Simulation summary

Crystal & Case & Method & Remark & xx component of the bulk stress tensor at equal strain (x along the 7.25 Å in-plane cell vector, positive for tension) [GPa] & yy component of the bulk stress tensor at equal strain (x along the 7.25 Å cell vector, z along the film normal, positive for tension) [GPa] & abs(σ_xy) of the bulk at equal strain (x ∥ 7.25 Å cell edge, xy = film plane) [GPa] \\
\hline
unsupported (111) nanosheet comprising 5 cationic layers of orthorhombic Pca21-Hf0.5Zr0.5O2 & polar axis c, Hf and Zr in alternate planes, at +1.5% biaxial strain, bare & r²SCAN+rVV10 & not checked against measurements & 5.01 & 5.42 & 0.53 \\